compound	space group	case	theory	remark	result
Hf2GeSi3	C2	-	DFT-r2SCAN	doubtful: it includes the strain energy of another functional's geometry	formation energy per atom -0.45 eV atom⁻¹
CsSrCl3	Cm	-0.75% uniaxial strain along [100]	optB88-vdW	doubtful	average volume per atom 36.0 A^3/atom